DFT results

As₂SeS₂ [P2₁/c, no. 14]; DD-r2SCANH with spin-orbit coupling; DD-r2SCANH minimum direct gap minus fundamental gap 0.15 eV
Nb₉O₂₅As [C2, no. 5]; DD-r2SCANH with spin-orbit coupling; DD-r2SCANH minimum direct gap minus fundamental gap 0.11 eV
scheelite WSrO₄ [I4₁/a, no. 88]; DD-r2SCANH with spin-orbit coupling; DD-r2SCANH minimum direct gap minus fundamental gap 0.00 eV
Sc₂Se₃ [Fddd, no. 70]; DD-r2SCANH with spin-orbit coupling; DD-r2SCANH minimum direct gap minus fundamental gap 0.02 eV
scheelite-type YAsO₄; DD-r2SCANH with spin-orbit coupling; DD-r2SCANH minimum direct gap minus fundamental gap 0.00 eV
Hf2O(AsO4)2 [C2/m]; DD-r2SCANH with spin-orbit coupling; DD-r2SCANH minimum direct gap minus fundamental gap 0.07 eV
Ga₂Li₂GeS₆ [Fdd2, no. 43]; DD-r2SCANH with spin-orbit coupling; DD-r2SCANH minimum direct gap minus fundamental gap 0.15 eV
Al₄La₂O₉ [Pbam, no. 55]; DD-r2SCANH with spin-orbit coupling; DD-r2SCANH minimum direct gap minus fundamental gap 0.06 eV
Hg₂CaSe₂S [Cmc2₁, no. 36]; DD-r2SCANH with spin-orbit coupling; DD-r2SCANH minimum direct gap minus fundamental gap 0.13 eV
S [P3₂21, no. 154]; DD-r2SCANH; DD-r2SCANH minimum direct gap minus fundamental gap 0.19 eV
AlSc₃O₆ [R3̄, no. 148]; DD-r2SCANH; DD-r2SCANH minimum direct gap minus fundamental gap 0.05 eV
PtIn6Ga2O8 [Fm-3m]; DD-r2SCANH with spin-orbit coupling; DD-r2SCANH minimum direct gap minus fundamental gap 0.04 eV